{"formula": "dipolar dissociation (DD) channel e + AcOH → H⁻ + [CH₂C(O)OH]⁺ + e (gas phase, rearranged cation)", "case": "parent molecule: acetic acid", "xc": "ωB97M-V//ωB97X-D3(BJ)", "remark": "not checked against measurements", "thermochemical onset at 0 K [eV]": 11.57}
{"formula": "TiAlN₂", "sg": "I4₁/amd, no. 141", "case": "O bound to the Al vacancy, O next to 2 Al and 3 Ti and 1 N, host N displaced off the lattice sites, including the vacancy's formation, O taken from O2 gas, removed Al referred to the pure element", "xc": "RPBE on rescaled r²SCAN geometries", "remark": "not checked against measurements; a site further from the vacancy may bind it more", "E_sol (no ZPE) [eV]": 1.79, "impurity solution energy after r2SCAN zero-point correction [eV]": 1.84}
{"formula": "clean Ir(111) surface after uptake of 3.9 Br atoms/nm²", "case": "removal of one surface atom as Ir(g), 0.76 nm² cell", "xc": "rev-vdW-DF2//r²SCAN+rVV10", "remark": "not checked against measurements; an upper bound", "removal energy at the easiest site found, with any ligands taken from the surface [eV]": 8.46}
{"formula": "h-BN", "sg": "P6₃/mmc, no. 194", "case": "O-on-N substitution", "xc": "HSE06", "minimum O–B interatomic distance in charge state -1 [angstrom]": 1.42, "off-center displacement of O (charge state -1) [angstrom]": 0.33}
{"formula": "reaction TiF₄* + Al* → TiF₃* + AlF* on Al-terminated Al₃Ti(110)", "xc": "harmonic transition-state theory on r²SCAN+rVV10//rev-vdW-DF2", "remark": "the same calculation in rev-vdW-DF2 missed its lab check on barriers; may include the slab's own magnetism; the saddle is only one stage's, and another may be higher; DFT didn't follow the whole path", "log10(kf/s⁻¹) at 200 °C, per site at unit coverages": 4.3, "log10(kf/s⁻¹) at 300 °C, per site at unit coverages": 5.8, "log10(kf/s⁻¹) at 400 °C, per site at unit coverages": 6.9, "log10 of the reverse reaction rate per site in s⁻¹ at unit coverages and 300 °C": 8.6}
{"formula": "P_Al at the Σ3 (111)[1-10] STGB in CsCl-type RuAl", "case": "one solute atom per 0.62 nm²", "xc": "r2SCAN", "remark": "not checked against measurements; the fracture surfaces are metastable", "Rice-Wang ΔW_sep per solute, most favorable free-surface site on either side of the fracture (< 0 embrittling) [eV]": -0.93, "solute-induced change in work of separation, with the solute at its most stable site on either fracture surface [J m-2]": -0.24, "ΔE_seg,surf vs substitutional site in bulk RuAl, most stable site on either fracture surface, negative if bound [eV]": -1.07}
{"formula": "sixfold-coordinated site on ScF₃(100)", "case": "reaction ScCl2* + F* → Sc vacancy + ScFCl2(g) at a top Sc atom (originally bonded to 6 F), 1.62 nm² cell", "xc": "rev-vdW-DF2//r²SCAN+rVV10", "remark": "not checked against measurements; includes a rearrangement of the surface; the vacancy's form may be peculiar to r2SCAN+rVV10", "energy cost of releasing the etch product from the surface into the gas phase [eV]": 4.34}
{"formula": "amorphous In-Ga-O with In:Ga = 3:1", "case": "O atom (bonded to 1 In and 2 Ga at 1.79 to 2.11 Å), defect-free, quenched sample 3", "xc": "r²SCAN with semicore states", "remark": "such values missed their lab check; a learned potential made the glass", "electric quadrupole coupling constant C_Q of the O-17 nucleus [MHz]": 5.04}